Computed values

When Co replacing Nb in NbB2 (niobium boride) in #191 is calculated with DFT (r2SCAN) (remark: not checked against measurements; the ideal crystal is unstable in this method), the dissolution energy of Co with elemental bulk Co and Nb as reference states is 1.99 eV.
When an O atom (bonded to 4 In at 2.12 to 2.35 Å) in In-Ga-O in the amorphous phase (In:Ga at. ratio 3:1) (quenched sample no. 1, free of defects) is calculated with r2SCAN with semicore states (remark: such values missed their lab check; a learned potential made the glass; the sign means little, as η is near 1), the nuclear quadrupole coupling constant C_Q of ¹⁷O is 1.86 MHz.
We ran r2SCAN+rVV10 on 4H-type BiAlO3 (stress-free, space group Cmc21) (remark: not checked against measurements; the 4H hexagonal cell's phonons weren't tested) and found that its mean bond distance around Bi is 2.238 angstrom, its Bi effective coordination number is 4.1, its mean bond distance around Al is 1.844 angstrom and its Al effective coordination number is 5.
When Te replacing O at the I_2 fault, (0001) plane, in ZnO (zinc oxide) in #186 (net charge 0 e) is calculated with PBEsol on r2SCAN geometries (remark: not checked against measurements), the ΔE_seg (site adjacent to the fault plane, nearest position, negative = segregation favored) is -0.138 eV.
When the reaction O-[C2H6ClSi]* + HfCl4 → O-HfCl3* + [C2H6ClSi]Cl at a full inhibitor layer of dichlorodimethylsilane (bound by SiMe2Cl2 + H* → SiC2H6Cl* + HCl; 2.8 per nm²), less one molecule per cell, on amorphous SiO2 with 4.1 OH per nm² (1.45 nm² cell) is calculated with rev-vdW-DF2//r2SCAN+rVV10 (remark: not checked against measurements; one patch of a glass that a learned potential made; the slab has a lower form), the apparent barrier (transition state vs. separated reactants) is 1.34 eV, the activation barrier from the adsorbed state is 2.02 eV, the ΔE, separated reactants → adsorbed products is 0.15 eV and the net reaction energy with reactants and products at infinite separation is 0.00 eV.
We ran LAK ΔSCF on r2SCAN geometries on a Zn atom (neighbours O at 1.97, 1.99, 2.00 and 2.05 Å; nearest metal Zn at 2.96 Å; 3.71 Å from the defect) at an O vacancy (charge +2; the missing O was bonded to 3 In and 1 Zn; nearest metals Zn at 1.7 Å, In at 2.6 Å, In at 2.7 Å, In at 2.8 Å and Zn at 3.2 Å) in In-Zn-O in the amorphous phase (In:Zn at. ratio 1:3) (remark: not checked against measurements; a learned potential made the glass; includes a lasting rearrangement of the glass; without the cell's charged background, about 0.2 eV higher per unit of positive charge) and found that its XPS chemical shift ΔE_b of the Zn 2p level relative to its mean in the defect-free film is 0.35 eV.
We ran r2SCAN+rVV10 on an O atom (in C6H15O3Si; bonded to C and Si, and to Hf of the surface; one of 2 alike) of the adsorbed product of the step O-H* + Si(OEt)4 → O-Si(OEt)3* + EtOH on OH-terminated m-HfO2(-111) (terminal OH: 2.3 nm⁻², bridging OH: 2.3 nm⁻²) (surface coverage 0.76 nm⁻²) (remark: the product may have lower forms) and found that its O–C bond length is 1.44 angstrom, its O–Si bond length is 1.73 angstrom, its O–Hf(surf) bond length is 2.25 angstrom and its Δz above the uppermost heavy atom of the adsorbate-free surface is 0.4 angstrom.
When one Cr atom on free-standing monolayer h-BN with a divacancy is calculated with r2SCAN+rVV10 (remark: not checked against measurements; leaving the opening costs more), the trans-sheet penetration energy barrier measured from the as-landed position is 0.17 eV.
When TS1 (aqueous Ge–Si cleavage by HF2⁻, Ge(GeH3)2(OH)-SiH3 cluster model of SiGe) (3 further explicit waters, etchant at 1 mol/L, direct path with no adduct; at this point: Ge-F forms and Ge-Si breaks) is calculated with ωB97M-V/SMD//B3LYP-D4, the Ge(central)–Si(leaving) Wiberg index is 0.22, the net atomic charge of the germanium centre from intrinsic atomic orbitals is 0.87 e, the intrinsic atomic orbital (IAO) charge of the departing silicon is -0.24 e and the bond order (Wiberg) of the nascent Ge–F bond is 0.48.
We ran HSE06+rVV10 on r2SCAN+rVV10 geometries on single Mo atom on a pristine 2D InSe sheet, one monolayer thick and freestanding (remark: the same calculation in r2SCAN+rVV10 missed its lab check; the top is a crossing of two electronic states; the highest hop lies on one face, not in the crossing) and found that its E_TS − E_free atom for penetration through the sheet is -0.79 eV.
When an O atom (bonded to 1 In and 2 Ga; 2.30 Å from the defect) at an O vacancy holding two H (charge 0; as two H on metals; the missing O was bonded to 3 In and 1 Ga; nearest metals Ga at 1.7 Å, In at 2.1 Å, In at 2.3 Å, In at 2.6 Å and Zn at 3.4 Å) in amorphous InGaZnO4 is calculated with DFT (r2SCAN) (remark: such values missed their lab check; a learned potential made the glass), the nuclear quadrupole coupling constant C_Q of ¹⁷O is 6.26 MHz and the η_Q is 0.15.
We ran DFT-PBEsol on the 180° polarization domain wall with (100) as its wall plane in ferroelectric tetragonal PbTiO3 (both lattice directions normal to the polar axis strained by +2%) (remark: the same calculation in r2SCAN+rVV10 missed its lab check) and found that its DW width 2ξ from tanh fit is 4.2 angstrom.
When a 5-layer stack of BN in Ab Ca Bc Ca Ab stacking (atomic planes listed from the bottom, A/B/C for anions and a/b/c for cations) is calculated with optB86b-vdW (remark: not checked against measurements), the interplanar spacing across the van der Waals gap between layers 1 and 2 from the bottom is 3.258 angstrom, the interplanar spacing across the van der Waals gap between layers 2 and 3 from the bottom is 3.247 angstrom, the interplanar spacing across the van der Waals gap between layers 3 and 4 from the bottom is 3.247 angstrom and the interplanar spacing across the van der Waals gap between layers 4 and 5 from the bottom is 3.258 angstrom.
We ran r2SCAN+rVV10 on monolayer MoS2, after replacing 8.6 S per nm² by 2 O each (1.40 nm² cell) (remark: a rebuilt layer, which a real surface needn't reach) and found that its vacuum level shift relative to the unmodified surface, referenced to the electrostatic potential deep in the slab is 1.61 eV.
We ran r2SCAN+rVV10 on ZrO2:Mg (Pca2₁, 3.12% cation-site substitution, 1.56% of O sites vacant for charge balance) ((111) film, 0% epitaxial strain, one Zr31MgO63 SQS supercell) and found that its mass density ρ is 5.904 g/cc and its effective IR-active phonon frequency is 302 cm-1.
When interstitial H in rhombohedral LaAlO3 in R-3c (in its lowest form at each charge) is calculated with DD-r2SCAN (remark: not checked against measurements), the (−/+) CTL above the VBM is 4.79 eV.
When a C atom (bonded to 3 H and O) of intact adsorbed MeOH on bare TiSi2 (001) substrate (C54 phase) (surface coverage 0.64 nm⁻²) is calculated with RPBE ΔSCF on r2SCAN+rVV10 geometries (remark: not checked against measurements; the thin slab distorts; the surface is metastable, as it has a lower form), the core-level C 1s binding-energy shift (relative to C bonded to 3 H and O in gaseous MeOH, after adding the adsorbate-free surface's work function) is -1.51 eV.
We ran HISS + transition-state theory with a kT/h prefactor on Si_db (back-bonded to two Si and one O) in the vicinity of the interface of HfO2/SiO2 on a Si(001) substrate (model no. 2) (0.5 Å into the Si from interface 1, the upper (001) face of Si against SiO2, total charge 0, reaction: Si• + H2 → Si-H + H) (remark: one path at one site in one model; the released atom ends up bonded, not free; the same calculation in HSE06 missed its lab check) and found that its log10 of the forward rate constant (s⁻¹) from the ZPE-corrected barrier at 125 °C is 0.9, its log10 of the forward rate constant (s⁻¹) from the ZPE-corrected barrier at 400 °C is 6.0, its zero-point-corrected log10 of the reverse reaction rate in s⁻¹ at 125 °C is -12.0 and its zero-point-corrected log10 of the reverse reaction rate in s⁻¹ at 400 °C is -1.6.
When the cleavage of adsorbed TaNCl3 into adsorbed TaCl3 and one N adatom on the N-terminated (10-11) face of epsilon-TaN is calculated with rev-vdW-DF2 (remark: the saddle is mainly another motion than the bond's breaking), the Ta-N separation at the saddle point for the dissociating bond is 3.63 angstrom, the magnitude of the TS imaginary frequency with the slab atoms held fixed is 44 cm-1, the net Bader charge of the adsorbate at the transition state is -1.21 e and the ZPE(TS) − ZPE(reactant state) is -0.02 eV.
When the reaction Si-CH3 + H2 → Si-H + CH4 of one molecule with one Si-CH3 bond in porous organosilicate glass (SiCOH) with a CH3:Si ratio of 2:3 (Si27C18O45H54 model) (site selected for a low-lying product state, Si–C distance 1.83 Å, first shell of 3 O and 1 C for the attacked Si, 3 H and 1 Si for the leaving C, Si–C–neighbor angles 110°, 110°, 111°) is calculated with r2SCAN on r2SCAN+rVV10 geometries (remark: not checked against measurements; the glass is a bond-switching model), the E(pre-reaction complex) − E(empty glass) − E(free molecule) is 0.34 eV.
When a Zn atom (neighbours O at 1.88, 1.95, 2.00 and 2.02 Å; nearest metal Ga at 2.56 Å; 3.62 Å from the defect) at an O vacancy holding one H (charge 0; as H on metal; the missing O was bonded to 1 Ga and 2 Zn; nearest metals Zn at 1.4 Å, Zn at 2.0 Å, Ga at 2.6 Å, Ga at 3.2 Å and Zn at 3.5 Å) in amorphous Ga-Zn oxide (Ga:Zn = 1:2) is calculated with HSE06 on r2SCAN geometries (remark: a learned potential made the glass; this form is never the stable one in HSE06), the l = 0 component of the spin population in the atom's PAW augmentation sphere is -0.001 electrons, the p-electron spin moment of the atom within its PAW sphere is -0.002 electrons and the on-site d spin population (PAW sphere) is 0.000 electrons.
When the gas-phase dissociative electron attachment e⁻ + NbF5(C2H4) → NbF5⁻ + C2H4 is calculated with r2SCAN-D4//ωB97X-D3(BJ) (remark: not checked against measurements), the thermodynamic threshold energy at 0 K is -1.18 eV.
We ran PBEsol on HSE06 geometries on Ga replacing Al in sapphire (Al2O3) (charge +1, spin 1/2, about C1 symmetry, nucleus: O with 3 Al at 1.87 to 1.95 Å and 1 Ga at 2.04 Å, 2.67 Å from the atom with the most spin) and found that its ¹⁷O isotropic hyperfine coupling constant is -0.83 MHz, its anisotropic ¹⁷O hyperfine coupling constant b (A∥ = a + 2b) is -4.85 MHz, its e²qQ/h for ¹⁷O is 2.22 MHz and its local spin population from Voronoi analysis is 0.028 electrons.
When [Ir(OH)5(H2O)]2− in water (singlet with an octahedral ligand arrangement) is calculated with B3LYP-D4/C-PCM with 12 explicit outer waters, the ⟨r(Ir–O_OH)⟩ is 2.072 angstrom, the mean Ir–O(aqua) distance is 2.122 angstrom, the ⟨n_HB⟩ donated to outer-shell waters is 5.3 and the avg. no. of H-bonds accepted from outer H₂O is 10.